Calculated properties

Compound, Space group, Case, Theory, Remark, Result
"fluorinated MgO(111), with 13.1 F per nm²", -, "reaction Mg* + 2 F* + CH4(g) → Mg vacancy + MgF(CH3)(g) + HF(g) at a top Mg atom (originally bonded to 3 O and 3 F), 1.22 nm² cell", r2SCAN+rVV10, this method missed its lab check on which materials etch, overall reaction energy per atom removed 9.20 eV
V_O with 2 added F near the a-La₂O₃/a-SiO₂ interface, -, 0.5 Å into the amorphous La2O3 from interface 1, hybrid DFT (HSE06), one site in one model, net spin moment (charge state -2) 0.00 μB
"breaking of the Si-C linkage in Si(OH)F₂-CH₂SiH₃ (model of SiC or SiCO) by two HF molecules, aqueous", -, "3 further explicit waters, etchant at 1 mol/L, its parts already together, an alternative to the lowest path found, associative path", ωB97M-V/C-PCM//B3LYP-D4, this method missed its lab check, Gibbs energy barrier at 25 °C (largest rise from the reactants or any minimum reached first) 157.2 kJ/mol
amorphous 4:1:1 indium-gallium-zinc oxide, -, "Ga atom (bonded to 4 O; 3.82 Å from the defect) at an O vacancy (charge 0; the missing O was bonded to 2 In and 1 Ga; nearest metals Ga at 1.6 Å, In at 1.8 Å, In at 2.5 Å, In at 3.3 Å and In at 3.5 Å)", LAK on r2SCAN geometries, "such values missed their lab check; a learned potential made the glass; the sign means little, as η is near 1", quadrupole coupling C_Q of ⁷¹Ga 7.8 MHz
C-type Dy₂O₃, -, "Ce_Dy, on the 8a site with 6 O neighbours at a mean 2.28 Å", DD-RSH-CAM, less sure for a partly filled d or f shell; the host's gap may be too wide; not checked against measurements, transition level above valence band (+1/0) 4.21 eV; transition level below conduction band (+1/0) 2.51 eV; transition level above valence band (0/-1) 6.31 eV; transition level below conduction band (0/-1) 0.42 eV
monoclinic (P21/c) ZrO2 with Ho on 12.5% of the cation sites and compensating vacancies on 3.12% of the O sites, -, "stress-free, one quasi-random Zr28Ho4O62 cell", r2SCAN+rVV10, -, monoclinic angle 98.9 degrees; volume per cation site 35.69 Å³
"O vacancy with 2 of its neighboring O swapped for 2 N, near the a-HfO₂/a-SiO₂ interface", -, 0.3 Å into the amorphous HfO2 from interface 1, hybrid DFT (HSE06), one site in one model; a lower structure may be missing; includes a wider rearrangement of the stack; not checked against measurements, passivation reaction energy (negative if exothermic) exchanging atoms with N2 molecules and O2 molecules (Fermi level at mid-gap of amorphous HfO2) 6.15 eV
layer of (100)-oriented o-Hf₀.₅Zr₀.₅O₂ with an amorphous Al₂O₃ underlayer, -, Al atom (bonded to 6 O at 1.86 to 2.06 Å; bonded to the added O; 2.4 Å into the amorphous Al2O3 from the interface) at interstitial O (charge -2; 3.4 Å into the amorphous Al2O3 from the interface) in a stack, hybrid DFT (HSE06), one small model of the interface; the alloy is an ordered stand-in; includes a wider rearrangement of the stack; a lower structure may be missing, intrinsic-atomic-orbital (IAO) charge of Al (ground state) 1.28 e
amorphous oxide of Ga and Zn in the atomic ratio 1:1, -, "H atom (of a hydroxyl; nearest O at 0.986 and 1.77 Å; its O has Ga at 1.86 Å (which has 4 O), Zn at 2.02 Å (4 O)) at interstitial H (charge +1; as a hydroxyl; nearest metals Ga at 2.3 Å, Ga at 2.3 Å, Zn at 2.4 Å, Ga at 2.7 Å and Zn at 3.0 Å)", HSE06 on r2SCAN geometries, "such values missed their lab check, which had only other elements; a learned potential made the glass; includes a lasting rearrangement of the glass", quadrupole coupling C_Q of ²H 0.224 MHz; field-gradient asymmetry η 0.11
"N₂H₄-based thermal ALD of ruthenium from [Ru(η⁵-2,4-Me2C5H5)2] on Ru(101̄1)", -, "doses: 10 Pa for 2 s then 100 Pa for 10 s, with 5 s purges, dmpd: 2,4-dimethylpentadienyl", a mean-field microkinetic model on r2SCAN+rVV10//rev-vdW-DF2 (worse than guessing on published processes), "this model missed its lab check; the model has no sink for the precursor's carbon, so any that stays limits growth; no sign that the precursor is stable", highest temperature of the ALD window (scanned from 50 to 400 °C) 400 °C
"(Mg, Zr)-codoped w-AlN with Mg on 8.33% and Zr on 8.33% of cation sites", -, "(0001) film at +3% biaxial strain, one quasi-random Al40Mg4Zr4N48 cell, lowest unconstrained path found for polarization reversal in 48 formula units", DFT (LDA), not checked against measurements, switching barrier 61.4 meV per formula unit
"(Mg, Sn) co-doped layered hexagonal GaN with 12.5% Mg and 12.5% Sn on the cation sites, layers held flat", -, "stress-free, one quasi-random Ga36Mg6Sn6N48 cell", DFT (LDA), not checked against measurements, energy relative to the wurtzite phase 362.9 meV per formula unit
am-Ga₂O₃, -, "Ga atom (bonded to 4 O at 1.80 to 1.95 Å), defect-free, quenched sample 8", DFT (r2SCAN), such values missed their lab check; a learned potential made the glass, quadrupole coupling C_Q of ⁷¹Ga 24.3 MHz; field-gradient asymmetry η 0.34
"ZrO₂(001) (monoclinic, clean surface)", -, "ordered monolayer of the amine C10H6F17N (R-NH2 → RNH2*, R = 1H,1H,2H,2H-perfluorodecyl), 1.86 molecules per nm², 1 per cell", optB88-vdW on rev-vdW-DF2 geometries, not checked against measurements; the surface may rebuild to a lower form, "reaction energy per molecule (from the uncoated surface and the gas, negative if favourable) -2.51 eV"
m-phase ZrO₂ (P21/c) with a tin content of 6.25% of all cations, -, "clamped to the polar phase's (111) plane at -2% biaxial strain, in its own lowest orientation, one quasi-random Zr30Sn2O64 cell", DFT-PBEsol, not checked against measurements; the monoclinic phase is strongly distorted, energy relative to the polar Pca21 film -9.2 meV per formula unit
dissociation of adsorbed AlH₂(CH₂CHCH₂) into AlH(CH₂CHCH₂)* and H* on Al-terminated NiAl(100), -, -, optB88-vdW//rev-vdW-DF2, this method puts whole depositions too far uphill, reaction energy (each species adsorbed separately) -0.11 eV
rutile TiO₂, "P4₂/mnm, No. 136", "Cr_Ti, charge -1, spin 3/2, about D2h symmetry, nucleus: O with 2 Ti at 1.91 Å and 1 Cr at 1.99 Å, 1.99 Å from the atom with the most spin, mean of 2 alike", hybrid DFT (HSE06), -, net p spin on the atom (in its PAW sphere) -0.009 electrons
zinc blende CdS, "F4̄3m, No. 216", Pdᵢ, hybrid DFT (HSE06), a lower state may be missing; less sure for a partly filled d or f shell; a charge may not be stable; this method missed its lab check, transition level above valence band (+2/+1) 0.03 eV; transition level below conduction band (+2/+1) 2.07 eV
InAl3P4, P-43m, "Zr on Al's site, an ordered alloy", DD-RSH-CAM, -, "distance from the Zr atom to its nearest neighbour, P (charge +1) 2.50 Å; displacement of the Zr atom from the lattice site (charge +1) 0.02 Å; distance from the Zr atom to its nearest neighbour, P (charge 0) 2.53 Å; displacement of the Zr atom from the lattice site (charge 0) 0.01 Å"
gaseous Sb(NMe2)3, -, name: tris(dimethylamido)antimony, G0W0@ωB97X-D3(BJ)//ωB97X-D3(BJ), not checked against measurements, "binding energy of occupied level 8 (counted from the highest, with levels of like energy grouped) 13.0 eV; binding energy of occupied level 9 (counted from the highest, with levels of like energy grouped) 13.6 eV; binding energy of occupied level 10 (counted from the highest, with levels of like energy grouped) 14.0 eV; binding energy of occupied level 11 (counted from the highest, with levels of like energy grouped) 14.5 eV; binding energy of occupied level 12 (counted from the highest, with levels of like energy grouped) 14.8 eV; binding energy of occupied level 13 (counted from the highest, with levels of like energy grouped) 15.2 eV"
the reaction SiH3N(CH3)2* → SiH2N(CH3)2* + H* on Ni/Si-terminated NiSi(111) precovered with 2.6 PF3 per nm², -, 1.16 nm² cell, r2SCAN+rVV10//rev-vdW-DF2, "the same calculation in rev-vdW-DF2 missed its lab check on clean surfaces' barriers; the layer rearranges into a higher form than its reference, and a lower one may exist; an adsorbed state may be short-lived; the saddle has no imaginary mode on a rigid slab", activation barrier from the adsorbed reactant 0.39 eV
anatase TiO2 (I41/amd) with Sb on 1.56% of the Ti sites (4.6×10²⁰ cm⁻³), -, "periodic array of neutral dopants, at the undoped r2SCAN lattice", DFT (r2SCAN), not checked against measurements, mean linear lattice strain if the cell were freed 0.080 %; lattice strain along c if the cell were freed -0.032 %; lattice strain perpendicular to c if the cell were freed 0.137 %; linear lattice strain per dopant density 1.76 Å³; computed change in the band gap from the dopants' lattice strain alone -0.010 eV
reaction HfCpCl3* + Si* → HfCpCl2* + SiCl* on Si-terminated HfSi(210) (axes b < c < a), -, -, RPBE//rev-vdW-DF2, "no saddle, and the path may rise further", energy of the proposed path's top above the separately adsorbed reactants 0.84 eV
BN, "F4̄3m, No. 216", "B_N, net spin 2 μB at charge 0 and 1 μB at charge -1", HISS, the spin is unsure, mass-weighted displacement ΔQ between the charge states (0/-1) 0.67 amu^½ Å; largest displacement of an atom between the charge states (0/-1) 0.10 Å